Computed values

chalcopyrite cadmium germanium diarsenide in I-42d, (110) slab, slab thickness = 4.2 Å / GGA-PBEsol / ionization energy 5.36 eV
chalcopyrite cadmium germanium diphosphide, (110) slab, slab thickness = 8.1 Å / GGA-PBEsol / ionization energy 5.34 eV
M'-yttrium orthotantalate, (010) slab, slab thickness = 16.3 Å / GGA-PBEsol / ionization energy 7.63 eV
wurtzite MgSe in P63mc, (11-20) surface, 6.3 Å film / r²SCAN / ionization energy 6.29 eV
SnGeSe2, sheet / GGA-PBEsol / ionization energy 4.82 eV
orthorhombic ZnSn2O5 in Cmcm, (001) slab, slab thickness = 5.1 Å / GGA-PBEsol / ionization energy 6.06 eV
wurtzite cadmium(II) telluride in P63mc, (10-10) slab, slab thickness = 7.9 Å / HSE03 / ionization energy 5.61 eV [measured: CdTe (F-43m): ionisation energy 5.9 eV (photoemission threshold)]
hafnon (hafnium(IV) silicate), (110) slab, slab thickness = 9.3 Å / GGA-PBE / ionization energy 7.88 eV
AgCuCl2 in P3m1, (11-20) surface, 3.9 Å film / GGA-PBE / ionization energy 5.13 eV
SiO2 (silicon(IV) oxide), (0001) film, thickness ≈ 9 Å, S substituted for the outermost O / WC / ionization energy 7.12 eV
rock-salt magnesium monosulfide in Fm-3m, (001) slab, slab thickness = 15.5 Å / HSE06@PBE / ionization energy 6.13 eV
rhombohedral Ga2NAs in R3m, (11-20) slab, slab thickness = 7.3 Å / PBEsol+D3 / ionization energy 4.90 eV
trigonal Ga3As2Sb in P3m1, (11-20) slab, slab thickness = 6.2 Å / PBE+D3(BJ) / ionization energy 4.83 eV
YN (yttrium(III) nitride), (001) film, thickness ≈ 15 Å, Sc substituted for the outermost Y / GGA-PBEsol / ionization energy 4.31 eV
orthorhombic ScInAl2N4 in Imma, (110) slab, slab thickness = 10.8 Å / GGA-PBEsol / ionization energy 4.37 eV
H4MgCdO4 in C2/m, sheet, 2 layers / PBEsol+D3(BJ) / ionization energy 4.00 eV
ScIn2AlN4 in Cm, (010) surface, 6.8 Å film / GGA-PBEsol / ionization energy 5.01 eV
rhombohedral Sn2SSe in R-3m, (11-20) slab, slab thickness = 4.1 Å / HSE / ionization energy 5.24 eV
hexagonal CaCdGeP2 in P63mc, (11-20) slab, slab thickness = 4.0 Å / GGA-PBE / ionization energy 4.37 eV
Mg2CaCl6, sheet / revTPSS / ionization energy 8.32 eV
orthorhombic ZrGeO4 (zirconium orthogermanate) in Cmmm, (100) slab, slab thickness = 13.1 Å / GGA-PBE / ionization energy 7.72 eV
rutile MgF2 in P42/mnm, (100) surface, 11.7 Å film / GGA-PBEsol / ionization energy 9.52 eV
β-trisilicon tetranitride in P63/m, (0001) slab, slab thickness = 7.3 Å / HSE06@PBE / ionization energy 6.67 eV
wurtzite cadmium(II) selenide, (10-10) slab, slab thickness = 11.1 Å / rVV10 / ionization energy 5.64 eV [measured: CdSe (wurtzite, P63mc): ionisation energy 6.62 eV (photothreshold)]